Fe3CoAs8 (P2/m) by r²SCAN → magnetic moment per atom 0.05 μ_B/atom
Ag3NpS4 (P2/c) by r²SCAN → magnetic moment per atom 0.00 μ_B/atom
MgTiPdIn (P4mm) by r²SCAN → magnetic moment per atom 0.26 μ_B/atom
RbPtNpS3 (Cmcm) by r2SCAN+rVV10 → magnetic moment per atom 0.00 μ_B/atom
HfMn12 (C2) by r²SCAN → magnetic moment per atom 0.00 μ_B/atom
Ba8As5O (I-4) by r2SCAN+rVV10 → magnetic moment per atom 0.00 μ_B/atom
Cs3LiCd2F9 (P-3m1) by r²SCAN → magnetic moment per atom 0.07 μ_B/atom
Co5GaAl2B2 (P4/mbm) by r²SCAN → magnetic moment per atom 0.00 μ_B/atom
WNi4Pd (F-43m) by r²SCAN → magnetic moment per atom 0.14 μ_B/atom
Ba2InF8 (P-1) by r²SCAN → magnetic moment per atom 0.09 μ_B/atom
Ba4Pt (P2/m) by r2SCAN+rVV10 → magnetic moment per atom 0.08 μ_B/atom
Rb4KNp3O12 (Im-3m) by r²SCAN → magnetic moment per atom 0.00 μ_B/atom
K2UMoO6 (I4/mmm) by r2SCAN+U → magnetic moment per atom 0.00 μ_B/atom
Ba2CdPuS5 (Cmc21) by r2SCAN+rVV10 → magnetic moment per atom 0.44 μ_B/atom
Ba2MnPt4Sb3 (P-4m2) by r²SCAN → magnetic moment per atom 0.00 μ_B/atom
NaPb2MnBr8 (P2/m) by r2SCAN+U+rVV10 → magnetic moment per atom 0.34 μ_B/atom